First-principles data

r2SCAN+U shifted to the HSE06 gap gives BiMn2InO6 (R3, No. 146) a theoretical absorption onset relative to the band gap of 0.40 eV, a direct absorption edge (α = 10 μm⁻¹) of 1.56 eV, a direct absorption coefficient at 589 nm of 52 per μm and a limiting efficiency of a 0.5-micrometre-thick solar cell based on the direct absorption spectrum of 21.2 %.
r2SCAN+U+rVV10 shifted to the HSE06 gap gives KAg2MnCl8 (P-1, No. 2) a theoretical absorption onset relative to the band gap of 0.22 eV, a direct absorption edge (α = 10 μm⁻¹) of 1.79 eV and a limiting efficiency of a 0.5-micrometre-thick solar cell based on the direct absorption spectrum of 26.8 %.